Simulation summary

## bare Mo(110) surface, bis(ethylbenzene)molybdenum adsorbed on a full inhibitor layer of aniline (bound by aniline → C6H6N* + ½ H2; 2.6 per nm²), 1.54 nm² surface unit cell, gas-phase pressure of 10 Pa
transition-state theory on optB88-vdW//r²SCAN+rVV10 results
remark: not checked against measurements; a structure isn't fully relaxed; with estimated vibrations
base-10 logarithm of the equilibrium fractional coverage of the intact adsorbate at 250 °C, without reactions: -4.9

## N DB with two Si back bonds near the Si3N4/Al0.25Ga0.75N interfaces on the polar faces, 3.3 Å into the amorphous Si3N4 from interface 2, the N face, (000-1), of Al0.25Ga0.75N against Si3N4, total charge 0, reaction: N• + H2 → N-H + H
RPBE results
remark: one path at one site in one model; the released atom ends up bonded, not free; not checked against measurements
final-state energy, EFS, with the bare neutral dangling bond and H2 in the gas phase as the energy zero: 0.09 eV
E(separated products) − E(separated reactants): 0.61 eV

## Al(CH3)3 adsorbed on Al-terminated θ-CuAl2(001) precovered with 2.2 dmap per nm², 1.83 nm² cell, dmap: 1-dimethylamino-2-propoxide
optB88-vdW//rev-vdW-DF2 results
remark: the same calculation in rev-vdW-DF2 missed its lab check on clean surfaces; the surface itself rearranges; the clean surface's cell may differ in width; it binds differently on the clean surface
ΔΔE_ads vs. clean surface (positive = weaker binding): -0.25 eV

## P substituting for Al at the Σ11 (113)[1-10] symmetric tilt grain boundary in L12 Al3Sc, segregant areal density 0.9 nm^-2
PBEsol results
remark: not checked against measurements
segregation energy from the same sort of site in bulk Al3Sc (negative if bound) at the most stable site: -0.63 eV

## CCH2CH2CCCH2CHC adsorbed on Ru(0001)
rev-vdW-DF2 results
remark: this method missed its lab check
energy of formation from CH4(g) and H2(g): 6.12 eV

## rutile germanium dioxide, point defect F_O, Δμi = 0 for all elements, relative to the elemental phases
rev-vdW-DF2 with HSE06 band edges results
remark: not checked against measurements
defect formation energy E^f for a mid-gap Fermi level: -0.83 eV
most stable charge state with the Fermi level at midgap: 1 e

## Al,Ge-codoped polar orthorhombic (Pca2_1) ZrO2 with Al on 12.5% and Ge on 6.25% of the cation sites and compensating vacancies on 3.12% of the O sites, zero external stress, one Zr26Al4Ge2O62 SQS supercell, one domain, index 1 for the long axis and 3 for the polar axis, pointing along P relative to fluorite
HSE06 results
remark: not checked against measurements; the polar phase is strongly distorted
elastic modulus C44: 60 GPa
elastic modulus C55: 21 GPa
elastic modulus C66: 73 GPa

## elementary step CHOH* + * → HCO* + H* on W(110)
RPBE//rev-vdW-DF2 results
forward barrier Ea,fwd, referenced to the adsorbed reactant: 0.62 eV